Calculated properties

revTPSS predicts that wurtzite InSb has an enthalpy of formation of -0.03 eV/atom. In the lab, InSb (F-43m) shows a formation enthalpy of -7.44 kcal/mol (298 K).

PET-OMat-S (machine-learned potential) predicts that In4CuNi (I422) has an enthalpy of formation of -0.05 eV/atom.